First-principles data

| Crystal | Symmetry | Theory | R(450 nm) [%] | R(550 nm) [%] | R(633 nm) [%] | R(650 nm) [%] |
|---|---|---|---|---|---|---|
| AuSn | Fm-3m | r²SCAN | 86 | 85 | 77 | 77 |
| TiTa<sub>6</sub>Rh | Amm2 | r²SCAN | 52 | 59 | 61 | 62 |